Computed values

Compound & Symmetry & System & Method & Remark & Result \\
\hline
α-AlF3 & R-3c & interstitial K & r2SCAN with HSE06 band edges & a lower state may be missing; a further charge may be stable & highest stable charge state 1 e; lower limit of the stable charge states 0.00 e \\
HfZrO4 & P2_1, No. 4 & Ag_Zr defect, chemically ordered alloy & DD-RSH-CAM & - & highest stable charge state 1 e; lower limit of the stable charge states -3 e \\
wurtzite BeO & - & Cd_Be defect & HSE06 hybrid DFT & - & highest stable charge state 1 e; lower limit of the stable charge states -2 e \\
Aurivillius-phase SrBi2Ta2O9 & Cmc2_1, No. 36 & Ca_Bi defect & r2SCAN with HSE06 band edges & this method missed its lab check & highest stable charge state 1 e; lower limit of the stable charge states -1 e \\
BN & F-43m, No. 216 & Ir_B defect & HSE06 hybrid DFT & - & highest stable charge state 2 e \\
zinc-blende ZnSe & F-43m & Bi on Zn's site & HSE06 hybrid DFT & a further charge may be stable & highest stable charge state 1 e; lower limit of the stable charge states 0.00 e \\
rhombohedral BaTiO3 & - & Nb_Ti defect & r2SCAN with HSE06 band edges & a further charge may be stable; this method missed its lab check & highest stable charge state 1 e; lower limit of the stable charge states 0.00 e \\
zinc-blende AlP & F-43m, No. 216 & Ca_Al defect & DD-RSH-CAM & this method missed its lab check & highest stable charge state 1 e; lower limit of the stable charge states -1 e \\
rhombohedral Bi2Se3 & R-3m & Ag on Bi's site & HSE06 hybrid DFT & a further charge may be stable; this method missed its lab check & highest stable charge state 0.00 e; lower limit of the stable charge states -2 e \\
WO3 & P2_1/c, No. 14 & Ru_i defect & r2SCAN with HSE06 band edges & a lower state may be missing; a further charge may be stable & highest stable charge state 6 e; lower limit of the stable charge states 1 e \\
3R-InSe & - & Pd_i defect & HSE06 hybrid DFT & a lower state may be missing; this method missed its lab check & highest stable charge state 1 e; lower limit of the stable charge states 0.00 e \\
rutile MgF2 & P42/mnm & interstitial Ru & r2SCAN with HSE06 band edges & a lower state may be missing; a further charge may be stable; the carriers may be the host's own; a charge may not be stable & highest stable charge state 4 e \\
hawleyite (CdS) & - & Gd_Cd defect & DD-RSH-CAM & a further charge may be stable; this method missed its lab check & highest stable charge state 1 e; lower limit of the stable charge states 0.00 e \\
In3AlAs4 & P-43m, No. 215 & Pd_In defect, chemically ordered alloy & HSE06 hybrid DFT & a charge may not be stable & highest stable charge state 1 e \\
InAlP2 & P-4m2, No. 115 & Au_In defect & DD-RSH-CAM & - & highest stable charge state 1 e; lower limit of the stable charge states -2 e \\
luzonite-type Ga3AlAs4 & - & Sr_Ga defect, chemically ordered alloy & DD-RSH-CAM & a lower state may be missing; a further charge may be stable; this method missed its lab check & highest stable charge state 0.00 e; lower limit of the stable charge states -1 e \\
ordered Mg$_{0.5}$Zn$_{0.5}$Se & P$\bar{4}$m2 & substitutional K on the Zn site, ordered phase of the alloy & HSE06 hybrid DFT & a lower state may be missing; a further charge may be stable; not checked against measurements & highest stable charge state 1 e; lower limit of the stable charge states -1 e \\
Cu2O & Pn-3m & Pb on Cu's site & r2SCAN with HSE06 band edges & - & highest stable charge state 1 e; lower limit of the stable charge states -1 e \\
zircon-type ZrSiO4 & - & Li_Si defect & DD-RSH-CAM & the carriers may be the host's own; a charge may not be stable & highest stable charge state 3 e \\
bixbyite La2O3 & - & N_i defect & r2SCAN with HSE06 band edges & a lower state may be missing; a further charge may be stable & highest stable charge state 3 e; lower limit of the stable charge states -3 e \\
cubic SrTiO3 & Pm-3m & Gd on Sr's site & HSE06 hybrid DFT & a further charge may be stable; this method missed its lab check & highest stable charge state 1 e; lower limit of the stable charge states 0.00 e \\
galena (PbS) & Fm-3m, No. 225 & H_S defect & r2SCAN+rVV10 with HSE06 band edges & a further charge may be stable; this method missed its lab check & highest stable charge state 1 e; lower limit of the stable charge states 0.00 e \\
Ga7AlAs8 & F-43m, No. 216 & N_i defect, chemically ordered alloy & r2SCAN with HSE06 band edges & a lower state may be missing & highest stable charge state 1 e; lower limit of the stable charge states -1 e \\
inverse spinel Zn2SnO4 & P4_122, No. 91 & Sc_Sn defect & r2SCAN with HSE06 band edges & this method missed its lab check & highest stable charge state 1 e; lower limit of the stable charge states -1 e \\